DFT results

α-cristobalite SiO$_{2}$(101) surface with 4.9 single silanol groups per nm², C atom (in a molecule with no bond to the surface; bonded to H and 2 C; one of 5 alike) of intact adsorbed benzaldehyde, at a coverage of 0.61/nm² / PBEsol ΔSCF on r2SCAN+rVV10 geometries (remark: not checked against measurements) / core-level C 1s binding-energy shift (relative to C bonded to H and 2 C in gaseous benzaldehyde, a mean over 5 such atoms) -0.23 eV